First-principles data

Task: estimate the HSE06 result for the complex formed by In-site Ti and interstitial O (Ti_In–Oᵢ) in bixbyite indium sesquioxide (most stable geometry for each charge state) (remark: not checked against measurements).
Answer: change in charged-state formation energy at EF = VBM, q = -1, hydrostatic ΔV/V = -1.5% 52 meV, change in charged-state formation energy at EF = VBM, q = -1, hydrostatic ΔV/V = +1.5% -59 meV, strain-induced change in formation energy of the defect in charge state -1 with the Fermi level at the valence band maximum, most favourable orientation, (001) biaxial strain of -2% 17 meV, strain-induced change in formation energy of the defect in charge state -1 with the Fermi level at the valence band maximum, most favourable orientation, (001) biaxial strain of +2% -158 meV, change in defect formation energy at -1% strain under uniaxial stress along [110] for charge state -1, most favorable orientation, Fermi level at the VBM -54 meV and change in defect formation energy at +1% strain under uniaxial stress along [110] for charge state -1, most favorable orientation, Fermi level at the VBM -70 meV

Q: What does transition-state theory on optB88-vdW//r2SCAN+rVV10 give for the reaction HfCp(NMe2)3 → C11H22HfN3* + H* (by C-H scission; HfCp(NMe2)3 = (cyclopentadienyl)tris(dimethylamido)hafnium) at a full inhibitor layer of trimethoxy(phenyl)silane (bound by SiPh(OMe)3 → SiC9H13O3* + ½ H2; 1.3 per nm²), less one molecule per cell, on clean W(110) (surface cell area 1.48 nm², p = 10 Pa) (remark: not checked against measurements; a spectator ligand has slipped on or left its metal; an unconfirmed saddle; with estimated vibrations)?
A: The log10(k_−1/s⁻¹) for the reverse step at 250 °C is 2.5.

Task: estimate the scalar-relativistic PBE0 result for a free pair of neutral germanium and krypton atoms (lowest state found, impact parameter b = 0, vs. Ecm) (remark: not checked against measurements).
Answer: r_min at 1 eV 2.246 Å, r_min at 3 eV 1.987 Å, r_min at 10 eV 1.678 Å, r_min at 30 eV 1.392 Å, r_min at 100 eV 1.081 Å and r_min at 300 eV 0.827 Å

Q: What does HSE06 ΔSCF on r2SCAN geometries give for the complex formed by Ga-site Si and a Ga-site vacancy (Si_Ga–V_Ga) in gallium monoarsenide (charge -2, atom: As with 3 Ga at 2.42 Å, 2.2 Å from the defect) (remark: such values missed their lab check; one k-point can split like atoms by about 0.3 eV)?
A: The As 3d core-electron binding energy shift (ΔCEBE) relative to the pristine lattice is -1.18 eV.

Task: estimate the ωB97M-V/SMD//B3LYP-D4 with no outer waters result for [Pt(H₂O)₄]²⁺ in aqueous solution (square-planar geometry, singlet state).
Answer: E(HOMO) -10.311 eV, LUMO energy (may be a diffuse state) 0.051 eV, continuum solvation free energy ΔG_solv -997.2 kJ mol⁻¹ and dipole moment relative to the centre of mass 0.65 D

Q: What does r2SCAN-D4//ωB97X-D3(BJ) give for the gas-phase dissociation PH(NHMe)2 → PH(NHMe) + NHMe (remark: not checked against measurements)?
A: The bond strength (BDE, 0 K) is 2.83 eV.

Task: estimate the r2SCAN+rVV10 result for the reaction B2H6(g) → BH3* + BH3(g) (dissociative adsorption) at the two atoms of one dimer (bare Si and bare Si) on otherwise H-covered Si(001)-2×1, with one Ga atom just under the site (2.36 nm² cell) (remark: this method missed its lab check on barriers; a lower path may exist; no saddle was found).
Answer: activation barrier relative to the adsorbed state 1.53 eV and overall activation energy, largest rise from any state to a later one, with desorption included 1.53 eV

Q: What does r2SCAN on r2SCAN+rVV10 geometries give for an O-site vacancy at the (010)-plane 180° domain wall in Pca2₁ orthorhombic Hf₀.₅Zr₀.₅O₂ (with the tetragonal pattern reversed and the polar layers in register, which is locally Pbca, cations ordered in planes that alternate along c, charge +2, defect at (0.25, 0.25, 0.25) of the non-polar parent's cell, 4-fold O site, one defect per 53 Å² of wall) (remark: not checked against measurements; uncorrected for its images' field, which can attract the wall)?
A: The binding energy of the defect to the domain wall, positive for attraction is 0.000 eV and the magnitude of ΔE between the domains on either side of the wall is 0.070 eV.

Task: estimate the PBEsol on HSE06 geometries result for Si-site Al (Al_Si) in sinoite (disilicon dinitride oxide) (charge 0, spin 1/2, about C1 symmetry, nucleus: O with 2 Si at 1.61 to 1.64 Å, 2.64 Å from the atom with the most spin).
Answer: ¹⁷O isotropic hyperfine coupling constant -6.08 MHz, ¹⁷O axial hyperfine parameter b with A∥ = a + 2b -4.78 MHz, ¹⁷O quadrupolar coupling constant CQ -4.64 MHz and net unpaired spin inside the atomic Voronoi polyhedron 0.027 electrons

Task: estimate the r2SCAN+rVV10 result for the reaction Hf* + 4 F* + H(Me2amd)(g) → Hf vacancy + HfF3(Me2amd)(g) + HF(g) (Me2amd = N,N'-dimethylacetamidinate) at a top Hf atom (originally bonded to already come out onto the surface, 6.3 Å from its site, and has 6 F) on fluorine-terminated m-HfO₂(-111) with a F surface density of 18.3 nm⁻² (surface: rebuilt, cell area: 1.31 nm²) (remark: this method missed its lab check on which materials etch; the surface has many rebuilt forms, and lower ones may exist; the surface is metastable, as it has a lower form).
Answer: overall energy of reaction per atom etched 3.05 eV

Q: What does LC-ωPBE-D3(BJ)/SMD//B3LYP-D4 give for the aqueous cleavage of the Si-O bond of Si(OCH3)2(CH=CH2)-OCH3 by acid hydrolysis with H3O⁺ (3 added explicit waters, c(etchant) = 1 mol/L, along the associative path) (remark: this method missed its lab check; probably too high, as the hydronium must stay beside the bond)?
A: The free energy of the pre-reaction complex with respect to the isolated reactants at 25 °C is 22.7 kJ mol⁻¹, the ΔG at 25 °C from the separated reactants to the first transition state (Si–O bond formation with hydrogen transfer) is 81.4 kJ mol⁻¹, the Gibbs free energy change for forming the intermediate adduct from the separated reactants at 25 °C is 67.7 kJ mol⁻¹, the free-energy change from the separated reactants to the second transition state (Si–O bond scission accompanied by hydrogen transfer) at 25 °C is 69.6 kJ mol⁻¹ and the relative free energy of the product complex (PC) at 25 °C, with the sum of the isolated reactants set to zero is 20.0 kJ mol⁻¹.

Q: What does PBEsol give for the bcc W(110) / C11b MoSi2(110) junction (stacking from bottom to top, 10:4 coincidence cell, strain ≤ 0.6%, close-packed rows rotated by 4° from one crystal to the next) (remark: the same calculation in r2SCAN missed its lab check; an idealized interface)?
A: The work of adhesion between lower tungsten and upper MoSi₂ is 4.78 J/m^2.

Q: What does B2GP-PLYP-D3(BJ)//ωB97X-D3(BJ) give for the gas-phase dissociation MoO2(NEtMe) → MoO(NEtMe) + O (remark: not checked against measurements)?
A: The bond strength (BDE, 0 K) is 6.85 eV.

Q: What does ωB97M-V//ωB97X-D3(BJ) give for gaseous BF2Cl (name: chlorodifluoroborane) (remark: not checked against measurements; the ion is at best metastable)?
A: The adiabatic electron affinity is -0.25 eV and the vertical detachment energy (VDE) of the anion is 1.43 eV.

Task: estimate the ωB97M-V/SMD//B3LYP-D4 result for the aqueous reaction in which H₃PO₄ breaks the Sn-O bond of the Sn(CH₃)(OH)₂-OSn(OH)₂CH₃ cluster (a model for a tin-oxo metal oxide resist) (3 additional explicit water molecules, 1 M etchant, pathway in which the metal first binds the incoming group) (remark: this method missed its lab check; includes the metal's uptake of water; the metal may hold too few waters; forms with a further bridge, which can be much lower, were left out).
Answer: electronic complexation energy (reactant complex minus separated reactants) -99.8 kJ mol⁻¹, Eel(INT1, bond intact, new non-water group on the metal) − Eel(separated reactants) -102.9 kJ mol⁻¹, TS2 electronic energy (3 × H transfer, vs. free reactants) -86.6 kJ mol⁻¹, electronic energy of the second intermediate (bond intact, new non-water ligand on the metal) relative to separated reactants -121.0 kJ mol⁻¹ and electronic energy of the post-reaction complex with respect to the separated reactants -107.2 kJ mol⁻¹

Q: What does r²SCAN give for an O atom (bonded to 2 In, 1 Ga and 1 Zn; 2.85 Å from the defect) at an O vacancy holding two H (charge +2; as one H on metal and a hydroxyl; the missing O was bonded to 3 In; nearest metals In at 2.0 Å, In at 2.3 Å, In at 2.6 Å, In at 2.9 Å and In at 3.3 Å) in amorphous 5:1:6 indium-gallium-zinc oxide (remark: not checked against measurements; a learned potential made the glass; without the cell's charged background, about 0.2 eV higher per unit of positive charge; with the core hole its sign may differ)?
A: The O 1s XPS binding energy shift (initial-state approximation) referenced to the mean of all O sites in the defect-free film is 0.77 eV and the O 1s binding energy shift in the initial-state approximation, relative to the same atom without the defect is 0.13 eV.